DFT results

Within r2SCAN+U, orthorhombic Be4MnO5 (beryllium manganese oxide) (Cmc2_1) is found to have a gain of a spin spiral over the lowest collinear order of 0.0 meV per magnetic atom, a twist of the spin spiral of 0 ° per nm, an angle from collinear of the spiral's nearest spins that turn of 0.00 ° and a share of a twist's cost that competing couplings take away of 0.00 %.
rhombohedral Ba3IrO6 (barium iridium oxide) (R-3) was studied in r2SCAN, where its gain of a spin spiral over the lowest collinear order equals 2.7 meV per magnetic atom, its twist of the spin spiral equals 213 ° per nm, its period of the spin spiral equals 17 Å and its angle from collinear of the spiral's nearest spins that turn equals 63 °.
Fe6GaB2 (Immm) was studied in r2SCAN, where its gain of a spin spiral over the lowest collinear order equals 0.0 meV per magnetic atom, its angle from collinear of the spiral's nearest spins that turn equals 0.00 ° and its twist of the spin spiral equals 0 ° per nm.
Within r2SCAN, monoclinic NbFeAgLiO5 (C2) is found to have a gain of a spin spiral over the lowest collinear order of 10.3 meV per magnetic atom, a twist of the spin spiral of 261 ° per nm, a period of the spin spiral of 14 Å and an angle from collinear of the spiral's nearest spins that turn of 56 °.
Within r2SCAN, trigonal BaGeIrO6 (P-31c) is found to have a gain of a spin spiral over the lowest collinear order of 3.7 meV per magnetic atom, a twist of the spin spiral of 470 ° per nm, a period of the spin spiral of 8 Å and an angle from collinear of the spiral's nearest spins that turn of 60 °.
Within r2SCAN+U, Cu2WO5 (C2/m) is found to have a gain of a spin spiral over the lowest collinear order of 0.0 meV per magnetic atom, a twist of the spin spiral of 0 ° per nm, an angle from collinear of the spiral's nearest spins that turn of 0.00 ° and a share of a twist's cost that competing couplings take away of 0.00 %.
monoclinic W2O5 (tungsten oxide) (C2/c) was studied in r2SCAN+U, where its gain of a spin spiral over the lowest collinear order equals 0.0 meV per magnetic atom, its twist of the spin spiral equals 0 ° per nm, its angle from collinear of the spiral's nearest spins that turn equals 0.00 ° and its share of a twist's cost that competing couplings take away equals 0.00 %.
Fe2TiO5 (Cmcm) was studied in r2SCAN, where its gain of a spin spiral over the lowest collinear order equals 0.0 meV per magnetic atom, its twist of the spin spiral equals 0 ° per nm and its angle from collinear of the spiral's nearest spins that turn equals 0.00 °.
monoclinic FeAlO3 (iron aluminum oxide) (C2/m) was studied in r2SCAN+U, where its gain of a spin spiral over the lowest collinear order equals 0.0 meV per magnetic atom, its angle from collinear of the spiral's nearest spins that turn equals 0.00 ° and its twist of the spin spiral equals 0 ° per nm.
Within r2SCAN+U, triclinic Gd3CuO6 (gadolinium copper oxide) (P-1) is found to have a gain of a spin spiral over the lowest collinear order of 0.0 meV per magnetic atom, an angle from collinear of the spiral's nearest spins that turn of 0.00 ° and a twist of the spin spiral of 0 ° per nm.
tetragonal Mg4VO5 (magnesium vanadium oxide) (I4/mmm) was studied in r2SCAN+U, where its gain of a spin spiral over the lowest collinear order equals 0.0 meV per magnetic atom, its share of a twist's cost that competing couplings take away equals 100 %, its angle from collinear of the spiral's nearest spins that turn equals 0.00 ° and its twist of the spin spiral equals 0 ° per nm.
monoclinic NiTi2S4 (nickel titanium sulfide) (C2/m) was studied in r2SCAN, where its gain of a spin spiral over the lowest collinear order equals 0.0 meV per magnetic atom, its angle from collinear of the spiral's nearest spins that turn equals 0.00 ° and its twist of the spin spiral equals 0 ° per nm.
monoclinic Li6FeCrC2O14P2 (Pm) was studied in r2SCAN+U, where its gain of a spin spiral over the lowest collinear order equals 0.0 meV per magnetic atom, its angle from collinear of the spiral's nearest spins that turn equals 0.00 ° and its twist of the spin spiral equals 0 ° per nm.
trigonal CaMnBeP2 (calcium manganese beryllium phosphide) (P3m1) was studied in r2SCAN, where its gain of a spin spiral over the lowest collinear order equals 18.3 meV per magnetic atom, its twist of the spin spiral equals 616 ° per nm, its period of the spin spiral equals 6 Å and its angle from collinear of the spiral's nearest spins that turn equals 60 °.
Within r2SCAN, monoclinic intermetallic Mn3Pd2Ga (C2/m) is found to have a gain of a spin spiral over the lowest collinear order of 0.0 meV per magnetic atom, a twist of the spin spiral of 0 ° per nm and an angle from collinear of the spiral's nearest spins that turn of 0.00 °.
tetragonal intermetallic Sc3FeCo2 (P4/mmm) was studied in r2SCAN, where its gain of a spin spiral over the lowest collinear order equals 0.0 meV per magnetic atom, its twist of the spin spiral equals 0 ° per nm, its angle from collinear of the spiral's nearest spins that turn equals 0.00 ° and its share of a twist's cost that competing couplings take away equals 0.00 %.
Gd2UO6 (Immm) was studied in r2SCAN, where its gain of a spin spiral over the lowest collinear order equals 0.0 meV per magnetic atom, its twist of the spin spiral equals 0 ° per nm and its angle from collinear of the spiral's nearest spins that turn equals 0.00 °.
Within r2SCAN+U, monoclinic CuMoF5 (copper molybdenum fluoride) (C2/c) is found to have a gain of a spin spiral over the lowest collinear order of 4.6 meV per magnetic atom, a twist of the spin spiral of 370 ° per nm, a period of the spin spiral of 10 Å and an angle from collinear of the spiral's nearest spins that turn of 34 °.
trigonal Na3Li3Cu5F21 (sodium lithium copper fluoride) (P321) was studied in r2SCAN+U, where its gain of a spin spiral over the lowest collinear order equals 1.9 meV per magnetic atom, its twist of the spin spiral equals 335 ° per nm, its period of the spin spiral equals 11 Å and its angle from collinear of the spiral's nearest spins that turn equals 56 °.
Mg7NiMn6O14 (R-3) was studied in r2SCAN+U, where its gain of a spin spiral over the lowest collinear order equals 1.1 meV per magnetic atom, its period of the spin spiral equals 10 Å, its angle from collinear of the spiral's nearest spins that turn equals 86 ° and its twist of the spin spiral equals 356 ° per nm.
Mg2CoWO6 (C2/m) was studied in r2SCAN+U, where its gain of a spin spiral over the lowest collinear order equals 0.0 meV per magnetic atom, its twist of the spin spiral equals 0 ° per nm and its angle from collinear of the spiral's nearest spins that turn equals 0.00 °.
monoclinic Fe2MoO6 (iron molybdenum oxide) (Cc) was studied in r2SCAN+U, where its gain of a spin spiral over the lowest collinear order equals 9.8 meV per magnetic atom, its twist of the spin spiral equals 287 ° per nm, its period of the spin spiral equals 13 Å and its angle from collinear of the spiral's nearest spins that turn equals 49 °.
rhombohedral intermetallic Hf2Mn3Fe (R-3m) was studied in r2SCAN, where its gain of a spin spiral over the lowest collinear order equals 0.0 meV per magnetic atom, its twist of the spin spiral equals 0 ° per nm and its angle from collinear of the spiral's nearest spins that turn equals 0.00 °.
GdVO4 (I41/amd) was studied in r2SCAN, where its gain of a spin spiral over the lowest collinear order equals 0.0 meV per magnetic atom, its angle from collinear of the spiral's nearest spins that turn equals 0.00 ° and its twist of the spin spiral equals 0 ° per nm.